orthorhombic Ta3Ir6Cu2Au in Immm
functional: GAM
electronic DOS in a window of about ±0.4 eV centered on the Fermi energy: 0.597 states/eV per atom
mixing energy relative to TaIr2Cu and TaIr2Au in the I4/mmm structure: 2.740 meV atom⁻¹

SnSi7C8 in F-43m
functional: PET-OMAD-S (machine-learned potential)
lowest q = 0 optical phonon frequency ν_opt (minus sign if imaginary): 149.3 cm⁻¹
average lattice thermal conductivity at room temperature: 141.1 W/m·K
isotropic average of the lattice thermal conductivity tensor at room temperature in the absence of isotopic disorder: 172.8 W/m·K